In experiments on WP2 (Cmc21), the density is 9.17 g/cm³ (MoP2 type). At the r2SCAN+rVV10 level, beta-WP2 shows a mass density of 9.26 g/cc, a ΔE vs. competing phases of -51 meV atom⁻¹, a cohesion energy of 5.59 eV atom⁻¹ and an electronic DOS g(EF) of 0.18 per eV per atom.

According to r2SCAN+rVV10, PtK2At6 (space group P2_1/c, monoclinic) has a mass density of 7.15 g/cc and a ΔE vs. competing phases of -13 meV atom⁻¹.

According to DFT (r2SCAN), BiCeLa (space group I4/mmm, tetragonal) has a mass density of 8.13 g/cc, a ΔE vs. competing phases of -16 meV atom⁻¹, a cohesion energy of 4.29 eV atom⁻¹ and an electronic DOS g(EF) of 0.76 per eV per atom.

At the DFT (PBE) level, ScCuBa2S4 (space group Fddd, orthorhombic) shows a mass density of 4.02 g/cc, a ΔE vs. competing phases of 166 meV atom⁻¹ and a cohesion energy of 4.56 eV atom⁻¹.

According to DFT (r2SCAN), 4H-BaCrO3 (space group P63/mmc) has a mass density of 6.16 g/cc, a cohesion energy of 5.45 eV atom⁻¹ and an electronic DOS g(EF) of 0.64 per eV per atom.

According to r2SCAN+rVV10, RuCdCs2Te4 (space group I-42m, tetragonal) has a mass density of 5.48 g/cc, a ΔE vs. competing phases of 284 meV atom⁻¹ and a cohesion energy of 3.00 eV atom⁻¹.

According to DFT (r2SCAN), AlTiHf (space group P6_3/mmc, hexagonal) has a mass density of 7.75 g/cc, a cohesion energy of 5.22 eV atom⁻¹ and an electronic DOS g(EF) of 0.86 per eV per atom.

At the DFT (r2SCAN) level, LiEu3N2 (space group P-6m2) shows a mass density of 6.08 g/cc, a ΔE vs. competing phases of 17 meV atom⁻¹, a cohesion energy of 3.80 eV atom⁻¹ and an electronic DOS g(EF) of 1.12 per eV per atom.

According to r2SCAN+rVV10, BrF (space group Cmc2_1, orthorhombic) has a mass density of 3.74 g/cc, a ΔE vs. competing phases of 171 meV atom⁻¹ and a cohesion energy of 1.65 eV atom⁻¹.

According to DFT (r2SCAN), AlNiU (space group P-62m, hexagonal) has a mass density of 10.20 g/cc, a ΔE vs. competing phases of 77 meV atom⁻¹, a cohesion energy of 4.94 eV atom⁻¹ and an electronic DOS g(EF) of 0.52 per eV per atom.

In the lab, LiB3O5 (Pna21) shows a density of 2.47 g/cm³ (single crystal). At the DFT (PBE) level, LiB3O5 (space group P2_1, monoclinic) shows a mass density of 2.95 g/cc, a ΔE vs. competing phases of 174 meV atom⁻¹ and a cohesion energy of 6.24 eV atom⁻¹.

At the DFT (r2SCAN) level, Ga2InY2 (space group P4/mbm, tetragonal) shows a mass density of 6.27 g/cc, a ΔE vs. competing phases of -29 meV atom⁻¹, a cohesion energy of 4.01 eV atom⁻¹ and an electronic DOS g(EF) of 0.58 per eV per atom.

At the DFT (r2SCAN) level, Ga2Na2As2O (space group P-6m2, hexagonal) shows a mass density of 4.23 g/cc, a ΔE vs. competing phases of 13 meV atom⁻¹ and a cohesion energy of 3.29 eV atom⁻¹.

At the DFT (r2SCAN) level, MnCrB2 (space group Amm2, orthorhombic) shows a mass density of 6.37 g/cc, a ΔE vs. competing phases of 11 meV atom⁻¹, a cohesion energy of 5.21 eV atom⁻¹ and an electronic DOS g(EF) of 0.30 per eV per atom.

According to DFT (PBE), NbCu2KSe4 (space group Ama2, orthorhombic) has a mass density of 4.40 g/cc, a ΔE vs. competing phases of 0 meV atom⁻¹ and a cohesion energy of 3.92 eV atom⁻¹.

Experimentally, BeF2 (amorphous, vitreous) has a density of 2 g/cm³. Experimentally, BeF2 (phase not stated) has a cohesive energy of 5.13 eV per atom (heats of formation). According to DFT (PBE), BeF2 (space group P3121) has a mass density of 1.72 g/cc, a ΔE vs. competing phases of -1921 meV atom⁻¹ and a cohesion energy of 5.27 eV atom⁻¹.